First-principles data

With r²SCAN, we obtain for La2PdIn3 [Pmm2] an orbital-resolved DOS at EF for La 5d (eV⁻¹ per La atom) of 0.82, an orbital-resolved DOS at EF for La 4f (eV⁻¹ per La atom) of 0.086, an orbital-resolved DOS at EF for Pd 4d (eV⁻¹ per Pd atom) of 0.18, an orbital-resolved DOS at EF for In 5s (eV⁻¹ per In atom) of 0.018 and an orbital-resolved DOS at EF for In 5p (eV⁻¹ per In atom) of 0.39.

With r²SCAN, we obtain for Ca₂Ga₄Ni₃Rh [P4̄m2] an average QTAIM charge of Ca of 1.41 e, an average QTAIM charge of Ni of -0.63 e, an average QTAIM charge of Rh of -0.90 e and an average QTAIM charge of Ga of -0.01 e.

With r²SCAN, we obtain for CuPd₃Si₂Sr₂ [P3m1] a L* value of 78, a CIELAB a* (+ red, − green) of 11, a b* value of 12 and a metric chroma C*ab of 17.

With r²SCAN, we obtain for BaEu2Si3O10 [P21/m] a minimum Si–O interatomic distance of 1.61 Å, a minimum Eu–O interatomic distance of 2.24 Å and a minimum Ba–O interatomic distance of 2.70 Å.

Calculations on BrHgIn [P4/nmm] with r²SCAN+rVV10 yield a real permittivity ε′ at 633 nm of 9.0 and an imaginary relative permittivity (2nk) at 633 nm of 6.7.

Calculations on RbMgSnTe3 [P21/m] with r²SCAN+rVV10 yield an average QTAIM atomic volume of Rb of 29.9 Å3, an average QTAIM atomic volume of Mg of 7.2 Å3, an average QTAIM atomic volume of Sn of 23.8 Å3 and an average QTAIM atomic volume of Te of 50.2 Å3.

With r²SCAN+rVV10, we obtain for C5H7ClN2NiO4 [Pna21] a rate of change of the band gap with pressure of -86.6 meV/GPa, a theoretical dE_g/d ln V of 1.89 eV, a theoretical slope of the minimum direct gap vs. ln(V/V0) of 1.85 eV, a d ln μ/d ln V of the magnetic moment μ of -0.02 and a B of 21.8 GPa.

Calculations on MnNb₂Si₂ [P4/mbm] with r²SCAN yield a niobium 4d occupation number per atom of 4.6, an occupied Nb 4d band center relative to the Fermi level of -2.69 eV, a manganese 3d occupation number per atom of 5.6, an occupied Mn 3d band center relative to the Fermi level of -2.68 eV, a silicon 3p occupation number per atom of 2.8 and an occupied Si 3p band center relative to the Fermi level of -4.12 eV.

Calculations on F₃Y [Pm3̄m] with HSE06 yield a theoretical minimum direct band gap of 9.69 eV and a theoretical band-gap energy (incl. SOC) of 9.25 eV.

With r²SCAN, we obtain for Co₂In₃Y₃ [C2/m] a bulk resistivity times mean free path along the axis where the product is largest of 57.2 ×10⁻¹⁶ Ω m².

Calculations on Bi₂Ca₃F [Pnma] with r²SCAN+rVV10 yield an EFG tensor eigenvalue Vzz for F of 0.51 ×10²¹ V/m² and a (Vxx − Vyy)/Vzz at the F site of 0.35.

Calculations on Ag₂InMg [P6₃/mmc] with r²SCAN yield an average QTAIM charge of Mg of 1.55 e, an average QTAIM charge of Ag of -0.83 e and an average QTAIM charge of In of 0.12 e.